Calculated properties

Formula & Space group & Method & Result \\
\hline
CeRbScSe₅ & Cmcm & r²SCAN+rVV10 & distance to the next valence band 0.23 eV \\
In$_2$Mg$_2$LaCa & P-3m1 & r2SCAN meta-GGA & resistivity times mean free path along worst axis 27.1 ×10⁻¹⁶ Ω m² \\
Au$_3$Cu$_3$Pt$_2$ & Immm & r2SCAN meta-GGA & states at the Fermi level 0.41 per eV per atom \\
MgScB & P-3m1 & r2SCAN meta-GGA & absorption of a small sphere in water (400 to 700 nm) 28 μm²/μm³; absorption of a small sphere in water (700 to 1350 nm) 3.4 μm²/μm³ \\
Al$_6$Zr$_5$Sc & Immm & r2SCAN meta-GGA & mean Bader charge (Sc) 1.28 e; mean Bader charge (Zr) 0.75 e; mean Bader charge (Al) -0.84 e \\
InRh4S8 & F-43m & r2SCAN meta-GGA & electrons per atom (filled shells, In 5s) 1.0; band centre from the Fermi level (filled shells, In 5s) -6.55 eV; electrons per atom (filled shells, In 5p) 1.5; electrons per atom (filled shells, Rh 4d) 7.8; band centre from the Fermi level (filled shells, Rh 4d) -2.49 eV; electrons per atom (filled shells, S 3p) 4.4 \\
BeCaCl$_4$ & I4$_1$/amd & HSE06 hybrid DFT & calculated band gap 7.47 eV \\
SnInTi$_6$ & Amm2 & r2SCAN meta-GGA & states at the Fermi level 0.88 per eV per atom \\
Ag$_2$RbCs$_2$Br$_7$ & I4/mmm & r²SCAN+rVV10 & unscreened plasma energy of free electrons 2.31 eV; least unscreened plasma energy over polarisations 0.23 eV; lowest plasmon 1.61 eV; width of clear window above plasmon 0.00 eV; sunlight absorbed by an opaque piece 69 %; daylight through a 10 nm film 91 % \\
C14 Mg$_2$Lu & - & r2SCAN meta-GGA & energy of formation -0.05 eV per atom \\
C$_{18}$H$_{14}$ClN$_3$O$_3$ & P-1 & HSE06 hybrid DFT & calculated band gap 4.18 eV \\
RhMgSi$_2$ & Cmcm & r2SCAN meta-GGA & field gradient Vzz (Mg) 2.56 ×10²¹ V/m²; field gradient's asymmetry (Mg) 0.97; quadrupole coupling size (Mg) 12.3 MHz; highest NQR line (Mg) 3.27 MHz; field gradient Vzz (Rh) -3.88 ×10²¹ V/m²; field gradient's asymmetry (Rh) 0.12 \\
Cu$_2$Y$_2$O$_2$TeSe & P4mm & r2SCAN meta-GGA & mean electron mass 0.37 electron masses \\
CuSc2SeS3 & R-3m & HSE06 hybrid DFT & calculated band gap 0.00 eV \\
Mg2Rh4GaSn & P4/mmm & r2SCAN meta-GGA & colour CIELAB (L*) 77; colour CIELAB (a*) -3; colour CIELAB (b*) 5; colour CIELAB (C*) 6 \\
AlInPbCl$_6$ & P312 & r²SCAN+rVV10 & energy of formation -1.47 eV per atom \\
Mo$_2$Ta$_3$ & R-3m & r2SCAN meta-GGA & states at Fermi level with spin-orbit coupling 0.73 per eV per atom \\
C$_4$H$_5$N$_5$O$_2$ & P2$_1$/c & r²SCAN+SOC & valence spin splitting 0.00 meV; valence spin splitting coefficient α 0.00 eV Å; conduction spin splitting 0.00 meV; conduction spin splitting coefficient α 0.00 eV Å \\
LaCa$_2$SbN & P4/mmm & r2SCAN meta-GGA & volume 24.1 Å³ per atom \\
NpTlSe$_2$Cl & P2$_1$/m & r²SCAN+rVV10 & calculated least direct gap 0.96 eV; calculated band gap with spin-orbit coupling 0.78 eV \\
Rb2TiP2 & Ibam & r²SCAN+rVV10 shifted to the HSE06 gap & calculated onset above band gap 0.08 eV; onset of direct absorption at 10 per μm 1.31 eV \\
ZrFe4B & P6/mmm & r2SCAN meta-GGA & mean Bader basin volume (Zr) 14.0 Å³; mean Bader basin volume (Fe) 12.6 Å³; mean Bader basin volume (B) 9.1 Å³ \\
Zn$_2$MgY$_6$ & Immm & r2SCAN meta-GGA & resistivity times mean free path along worst axis 56.9 ×10⁻¹⁶ Ω m² \\
LaBS$_3$ & P2$_1$/m & r²SCAN shifted to the HSE06 gap & refractive index at long wavelengths 2.42; electronic permittivity 5.88; refractive index at 589 nm 2.58; birefringence at long wavelengths 0.339; birefringence at 589 nm 0.422; onset of direct absorption at 1 per μm 2.89 eV \\